First-principles data

harmonic transition-state theory on r2SCAN+rVV10//rev-vdW-DF2 run on elementary step COOH* + * → CO* + OH* on Mo(111) (remark: the same calculation in rev-vdW-DF2 missed its lab check on barriers) finished: log10 of the forward rate constant in s⁻¹ at 200 °C = 11.2, log10 of the forward rate constant in s⁻¹ at 300 °C = 11.6, log10 of the forward rate constant in s⁻¹ at 400 °C = 11.8, log10 of the reverse reaction rate per site in s⁻¹ at unit coverages and 300 °C = 1.3